Calculated properties

## HfZrCl8 [P-1], -2.4% biaxial strain in the (100) plane
optB88-vdW results
remark: doubtful
mean electron mass: 4.52 m_e

## lead zirconate (PbZrO3) [Amm2]
r2SCAN meta-GGA results
mean electron mass: 0.36 m_e

## AgBiSeTe [R3m], +2.4% biaxial strain in the (11-20) plane, other dimensions held
revPBE+D3(BJ) results
remark: doubtful: the k-points may have missed a band edge, or a crossing of bands
mean electron mass: 0.42 m_e

## InGa2AlO6 [Cm], +1.6% biaxial strain in the (001) plane, other dimensions held
PBE+D4 results
mean electron mass: 0.22 m_e

## 4H-silicon carbide, -2.4% biaxial strain in the (0001) plane, other dimensions held
DFT (PBE) results
mean electron mass: 0.35 m_e
expt.: unstrained SiC (4H, P63mc): electron mass 0.36 m_e (300 K)

## Pb3HfZr2O9 [Cmmm]
mBJ results
remark: doubtful
mean electron mass: 0.37 m_e

## Na3HF2 [C2/m], -1.6% uniaxial strain along [100]
DFT (PBE) results
mean electron mass: 1.02 m_e

## silver lead pyrophosphate (Ag2PbP2O7) [P-1], -1% uniaxial strain along [100]
DFT (PBEsol) results
mean electron mass: 1.37 m_e

## WMo3SSe7, 2D sheet, -2% biaxial strain in its plane
LAK results
mean electron mass: 0.61 m_e

## zirconium germanate (ZrGeO4) [R-3m], +2.4% shear strain between [1-100] and [0001]
DFT (PBEsol) results
mean electron mass: 0.80 m_e

## Cu2GaAlS4 [I-4], +0.75% biaxial strain in the (001) plane
vdW-DF2 results
mean electron mass: 0.17 m_e

## Sc2BiAlO6 [R3], +2.25% shear strain between [11-20] and [0001]
DFT (PBE) results
mean electron mass: 0.91 m_e

## HgZnS2 [P2], -1.2% uniaxial strain along [001]
DFT (PBE) results
mean electron mass: 0.13 m_e

## ZrGeSiO6 [P2], at 10 GPa
DFT (PBEsol) results
mean electron mass: 0.62 m_e

## LiScTe2 [R-3m]
PW91 results
mean electron mass: 0.48 m_e

## Hf3Si3N8 [R3]
DFT (PBEsol) results
mean electron mass: 0.99 m_e

## SnGe3Se8 [P-4]
GLLB-SC results
mean electron mass: 0.52 m_e

## ZrTi3O8 [Cmmm], +1.5% shear strain between [100] and [010]
RPBE results
remark: doubtful
mean electron mass: 1.05 m_e

## ZnIn6SiN8 [P3m1]
mBJ results
mean electron mass: 0.13 m_e

## NaAgClBr [R3m]
DFT (PBEsol) results
mean electron mass: 0.29 m_e

## PbTi2SiO8 [P3m1], at 1 GPa
r2SCAN meta-GGA results
mean electron mass: 0.81 m_e

## In2Al2SbPAs2 [P1], P1 order with 67% unlike pairs
r2SCAN+D3(BJ) results
mean electron mass: 0.11 m_e

## Sn2PtS5Se [Cm], +2% biaxial strain in the (100) plane
PBE+D3(BJ) results
remark: doubtful: the k-points may have missed a band edge, or a crossing of bands
mean electron mass: 1.10 m_e

## PbMgSeTe [P3m1]
DFT (PBE) results
mean electron mass: 0.39 m_e

## WMoO6 [Amm2]
DFT (PBE) results
mean electron mass: 0.47 m_e

## Pb2TiSnO6 [P4/mmm]
AM05 results
remark: doubtful
mean electron mass: 0.69 m_e

## GeSi2N4 [Pm]
DFT (PBE) results
mean electron mass: 0.40 m_e

## lutetium niobate (LuNbO4) [P-4m2]
DFT (PBEsol) results
remark: doubtful
mean electron mass: 0.58 m_e

## InBiS2 [P3m1]
DFT (PBEsol) results
mean electron mass: 0.97 m_e

## Sr2ZrSnO6 [P4/mcc]
LAK results
mean electron mass: 0.45 m_e

## Zn4S2SeTe [Pmm2], -3% biaxial strain in the (010) plane
DFT (PBEsol) results
mean electron mass: 0.13 m_e

## Li4AgI5 [I4/mmm]
WC results
remark: doubtful
mean electron mass: 0.83 m_e